Simulation summary

DFT-r2SCAN predicts that tetragonal ordered Ba₀.₅Sr₀.₅Cu (P4/mmm) (constrained to the BaSrZn₂ lattice) has a bulk resistivity at room temperature of 55.8 μΩ·cm.
DFT-PBEsol predicts that rhombohedral BiRbTe₂ (R3̄m) has a lowest zone-centre optic mode frequency (negative when imaginary) of 54.87 cm⁻¹.
DFT (LDA) predicts that rhombohedral AlAs₃In₃N (R3m) has a V/N of 22.8 Å3/atom.
DFT-PBEsol gives tetragonal AgMo₄ (I4/m) a formation enthalpy of 0.35 eV/atom.